## single F adatom on a WS<sub>2</sub> monolayer
HSE06//r²SCAN+rVV10 results
remark: the same calculation in r2SCAN+rVV10 missed its lab check on barriers
ΔE<sub>hop</sub>, easy direction: 0.642 eV

## isolated Pb_ad on H:Si(100)-(2×1) (one Si–H bond per dimer atom)
PBEsol results
remark: the same calculation in r2SCAN+rVV10 missed its lab check on barriers; assumes that the spin changes freely along the path
ΔE<sub>hop</sub>, easy direction: 1.351 eV

## a single Pb adatom on bare TaC(100)
RPBE results
remark: the same calculation in r2SCAN+rVV10 missed its lab check on barriers
ΔE<sub>hop</sub>, easy direction: 0.431 eV

## adsorbed Ag monomer on compressively strained W(110) (1.5%, biaxial)
RPBE results
remark: not checked against measurements
ΔE<sub>hop</sub>, easy direction: 0.157 eV